PBE0-D3(BJ)/SMD//B3LYP-D4 run on peracetic acid oxidation of the Si–H bond of the Si model cluster SiH(SiH3)(OH)–H in aqueous solution, 3 more waters included explicitly, 1 mol dm⁻³ etchant, oxidation proceeds stepwise (remark: this method missed its lab check; the change with temperature is unreliable) finished: base-10 logarithm of the per-bond Eyring rate in s⁻¹ at 80 °C and an etchant concentration of 1 mol L⁻¹ = -0.6